Calculated properties

1. RuF adsorbed on Ru(0001) precovered with 9.8 NH per nm², 1.02 nm² cell: rev-vdW-DF2 (remark: this method missed its lab check on clean surfaces) formation energy relative to Ru(s), HF(g) and H2(g) 1.19 eV, change in adsorbate binding energy from the clean surface (positive = weakened, negative = strengthened) 0.94 eV